Computed values

orthorhombic ZrCoSi (Pnma), biaxial ε∥ = -1.2%, (010) plane | optPBE-vdW | mean atomic volume: 15 Å^3/atom
CuInSnTe4 (I-4) | r²SCAN | mean atomic volume: 33 Å^3/atom